Computed values

[ωB97X-D3(BJ)] an intermediate of the gas-phase ligand exchange MoO2Cl2 + BH3 → MoH(O)2Cl + BH2Cl, singlet, with both the old and the new bonds: entropy with respect to the infinitely separated reactants (298 K, 1 bar) = -138.3 J/(mol K), Mo–B distance for the extra bond between the two reactants = 2.64 Å, Mayer bond order of the additional Mo–B bond between the two reactants = 0.21, sum of Hirshfeld charges on the atoms of the first reactant = 0.15 e
[r2SCAN] intergranular self-diffusion of titanium along the (11-21)[1-100] symmetrical tilt boundary in its hcp phase (remark: this method missed its lab check; not relaxed in its magnetic state; may depend on the cell's width): minimum activation energy over directions, referenced to bulk diffusion = -0.95 eV